Crystal	Space group	System	Method	Remark	Result
H-phase Ti₂AlN	-	(0001) biaxial strain, ε_∥ = +1%, ε_⊥ = 0	r2SCAN+D3(BJ)	-	DOS near E_F (about ±0.2 eV) 0.452 states/eV per atom; strain energy 3.300 meV/atom; ⟨σ_∥⟩ (tension positive) 4.038 GPa
Be2GeSiP4	I-4	-	HSE06	-	computed E_gap 1.57 eV
Na2BaSrSb2	P-4m2	-	SevenNet-l3i5 (machine-learned potential)	-	average volume per atom 39.5 Å³/atom
Li5NBr2	Immm	at 12 GPa	r2SCAN	-	computed direct band gap 2.839 eV
PdRhIn2	Fm-3m	-	LDA	-	average volume per atom 16.2 Å³/atom
Ti₄IrPt	P4/mmm	-	r2SCAN-L	-	ΔE_f -0.72 eV per atom
Hg₄ZnSTe₄	Cm	-	PBEsol	-	ΔE_f -0.21 eV per atom
CoPd₂Ni	P4/mmm	-	HSE06	doubtful: it relaxed to a cell whose proportions differ from the given one's by over 8%	DOS near E_F (about ±0.2 eV) 0.376 states/eV per atom; spin polarisation near the Fermi level -53.36 %; max. atomic spin moment m_s 2.270 μB